Calculated properties

At the DFT-PBEsol level, CuInGa<sub>4</sub>Te<sub>8</sub> [P-42m] (remark: without LO-TO splitting) shows a top zone-centre optical mode of 230 cm⁻¹.
According to DFT-PBEsol, MgLa<sub>2</sub>Y [P4mm] (biaxial ε<sub>∥</sub> = -0.8%, (001) plane) (remark: without LO-TO splitting) has a top zone-centre optical mode of 206 cm⁻¹.
At the DFT (r2SCAN) level, Sr<sub>2</sub>AlAsO<sub>6</sub> [Fm-3m] (+2% strain along [111], no Poisson relaxation) (remark: without LO-TO splitting) shows a top zone-centre optical mode of 776 cm⁻¹.
At the DFT-PBEsol level, W<sub>2</sub>PtIr [Amm2] (remark: without LO-TO splitting) shows a top zone-centre optical mode of 213 cm⁻¹.
According to DFT-PBEsol, PtNiAgAl<sub>3</sub> [P4mm] (remark: without LO-TO splitting) has a top zone-centre optical mode of 363 cm⁻¹.
At the DFT-PBEsol level, Li<sub>2</sub>Ta<sub>2</sub>SeS<sub>3</sub> [P3m1] ([1-100] axis strained uniaxially by -0.75%) (remark: without LO-TO splitting) shows a top zone-centre optical mode of 452 cm⁻¹.
According to r2SCAN+D3(BJ), Xe [P6<sub>3</sub>/mmc] (remark: without LO-TO splitting) has a top zone-centre optical mode of 41 cm⁻¹.
According to DFT-PBEsol, BaLaCuO<sub>4</sub> [I4mm] (biaxial ε<sub>∥</sub> = +2%, (001) plane) (remark: without LO-TO splitting) has a top zone-centre optical mode of 512 cm⁻¹.
At the hybrid DFT (HSE06) level, Mg<sub>3</sub>GaN [Pm-3m] (remark: without LO-TO splitting) shows a top zone-centre optical mode of 494 cm⁻¹.
At the DFT-PBEsol level, Cd<sub>4</sub>MgSe<sub>5</sub> [I-4m2] (remark: without LO-TO splitting) shows a top zone-centre optical mode of 295 cm⁻¹.
According to DFT-PBEsol, RbHS [Cmc2<sub>1</sub>] (under 3 GPa) (remark: without LO-TO splitting) has a top zone-centre optical mode of 2146 cm⁻¹.
According to DFT (r2SCAN), TiCu<sub>3</sub> [Fm-3m] (remark: without LO-TO splitting) has a top zone-centre optical mode of 274 cm⁻¹.